Compound	Space group	System	Functional	Remark	Result
LiTlMn₂Cl₆	C2/c	-	r2SCAN with spin–orbit coupling	-	Mn orbital moment for magnetization along [1 0 0.63] 0.005 μB; μ_orb of Mn (spins ∥ b) 0.005 μB
Y₂IrPt₃Ga₄	P4̄m2	Ir-193 Moessbauer spectrometry	DFT (r2SCAN)	-	quadrupole splitting ΔE_Q of Ir 1.16 mm/s; electric field gradient V_zz at Ir 7.50 ×10²¹ V/m²; asymmetry parameter of the electric field gradient at Ir 0.00
Pu₂(CN₂)N₂	P3̄m1	-	DFT (r2SCAN)	-	μ_Pu 3.66 μB
CsHgN	C2/m	-	r2SCAN+rVV10	-	product of resistivity and electron mean free path along the least favourable axis 395 ×10⁻¹⁶ Ω m²
CaAu₂Cl₈	C2/c	-	r2SCAN+rVV10	-	modulus of the gold nuclear quadrupole coupling e²Qq/h 34.5 MHz; maximum gold nuclear quadrupole resonance (NQR) frequency 18.6 MHz
Sr₂Au₆SiAs	Pmmn	-	DFT (r2SCAN)	-	asymmetry parameter of the electric field gradient at Si 0.00
Cs₃KCd₂F₉	P3̄m1	-	DFT (r2SCAN)	-	Curie transition temperature 80 K
Cr4Mn	I4/m	-	DFT (r2SCAN)	-	16 component of the elastic stiffness tensor in Voigt notation 41.6 GPa
SnHPO₃ (tin(II) phosphite)	Cc	-	r2SCAN+rVV10	-	vibrational contribution to the free energy at 600 K 0.0 meV atom⁻¹
CaIrGe	Pnma	193Ir Mössbauer spectrum	DFT (r2SCAN)	-	quadrupole splitting ΔE_Q of Ir -1.00 mm/s; electric field gradient V_zz at Ir -5.89 ×10²¹ V/m²; asymmetry parameter of the electric field gradient at Ir 0.82
TiAl₃(112) on a Bi₂Ru₂O₇(100) substrate	-	-	r2SCAN+rVV10	the work of separation missed its lab check	contact potential difference (CPD) -0.65 eV
Cd₂GeAs₄(001)/BaS(100) heterointerface	-	-	r2SCAN+rVV10 with HSE06 band edges	-	valence-band edge of the film above that of the substrate 1.31 eV; conduction-band edge of the film above that of the substrate -1.02 eV
tetragonal barium molybdate	-	niobium dopant on a molybdenum site, in the growth limit that most favours this defect	r2SCAN with HSE06 band edges	-	formation energy (charge +2, Fermi level at VBM) -0.34 eV; formation energy (charge 0, Fermi level at VBM) 1.93 eV; formation energy (charge -1, Fermi level at VBM) 3.73 eV
MnCN₂ (manganese carbodiimide)	R3̄m	-	r2SCAN with spin–orbit coupling	-	orbital contribution to the Mn magnetic moment with spins oriented along the c axis 0.002 μB; m_L(Mn) with spins along the a direction 0.002 μB
Ba₄Bi₃SbO₁₂	C2/m	-	HSE06 with spin–orbit coupling	-	S (undoped, highest-σ direction, 600 K) -57 uV/K; S (undoped, highest-σ direction, 900 K) 27 uV/K; Seebeck coeff. (intrinsic, 2nd most conductive direction, 600 K) 116 uV/K; Seebeck coefficient α without doping (third most conductive axis, T = 600 K) -544 uV/K
GaTeF	Pm	hydrogen interstitial, in the growth limit that most favours this defect	r2SCAN+rVV10 with HSE06 band edges	-	formation energy (charge +1, Fermi level at VBM) -0.32 eV
Sr2PbO4-type cadmium stannate	-	-	r2SCAN with spin–orbit coupling	The undoped crystal's own electrons and holes change the coefficient by 10 μV/K or more up to 10¹⁸ per cm³ at 900 K, and the second set's often at heavier doping and lower temperature too. Those values hang on the gap, and on giving electrons and holes the same relaxation time. r2SCAN usually makes a gap too narrow. HSE06 gives these bands a gap of 2.05 eV	σ/τ at zero doping and T = 600 K 0.00025 ×10¹⁸ per Ω m s
Ba₁₂P₅N₂	C2/m	-	r2SCAN+rVV10	-	shortest Ba–N distance 2.74 Å; shortest Ba–P distance 3.21 Å
InAlS₃	Cmc2₁	-	r2SCAN+rVV10	-	vibrational contribution to the free energy at 298 K 1 meV atom⁻¹
Y₂ZrNi₂	Immm	-	DFT (r2SCAN)	-	D(E_F) 0.94 per eV per atom; Sommerfeld constant without mass enhancement 11.00 mJ/(mol K²)
PtZn₂Al₆	Immm	-	DFT (r2SCAN)	-	electric field gradient V_zz at Pt 1.44 ×10²¹ V/m²; asymmetry parameter of the electric field gradient at Pt 0.09
ErAu2 on β-Ga2O3(-201)	-	-	r2SCAN with HSE06 band edges	this method failed its lab check; 4f levels left out	n-SBH -0.16 eV; p-SBH 4.35 eV
Ba₂CuZn	P6₃/mmc	-	r2SCAN+rVV10	-	shortest Ba–Cu distance 3.36 Å
RbGdS₂	R3̄m	-	r2SCAN with spin–orbit coupling	-	Gd orbital moment for magnetization along [0.12 0.23 1] 0.018 μB; m_L(Gd) with spins along the a direction 0.017 μB